G0W0@ωB97X-D3(BJ)//ωB97X-D3(BJ) run on gaseous Mn(MeCp)(CO)3, name: tricarbonyl(methylcyclopentadienyl)manganese (remark: not checked against measurements) finished: BE of occupied level 13 (levels counted from the highest, degeneracies grouped) = 17.3 eV, BE of occupied level 14 (levels counted from the highest, degeneracies grouped) = 18.2 eV, BE of occupied level 15 (levels counted from the highest, degeneracies grouped) = 18.2 eV, BE of occupied level 16 (levels counted from the highest, degeneracies grouped) = 18.3 eV, BE of occupied level 17 (levels counted from the highest, degeneracies grouped) = 18.6 eV, BE of occupied level 18 (levels counted from the highest, degeneracies grouped) = 18.8 eV
G0W0@ωB97X-D3(BJ)//ωB97X-D3(BJ) run on gaseous ZrCl4(PMe3), name: tetrachloro(trimethylphosphine)zirconium (remark: not checked against measurements) finished: BE of occupied level 13 (levels counted from the highest, degeneracies grouped) = 16.1 eV, BE of occupied level 14 (levels counted from the highest, degeneracies grouped) = 18.6 eV, BE of occupied level 15 (levels counted from the highest, degeneracies grouped) = 23.3 eV, BE of occupied level 16 (levels counted from the highest, degeneracies grouped) = 24.0 eV, BE of occupied level 17 (levels counted from the highest, degeneracies grouped) = 24.6 eV, BE of occupied level 18 (levels counted from the highest, degeneracies grouped) = 24.9 eV